Calculated properties

| Formula | System | Theory | Remark | ΔEv relative to wurtzite (anion alignment) [eV] | CBO with respect to the wurtzite phase (anion-aligned, positive if higher than in wurtzite) [eV] |
|---|---|---|---|---|---|
| rock salt AlN with Zn on 16.7% of the cation sites and Ge on 16.7% of the cation sites | stress-free, one quasi-random Al32Zn8Ge8N48 cell | HSE06 on r²SCAN+rVV10 geometries | not checked against measurements | 0.05 | -0.09 |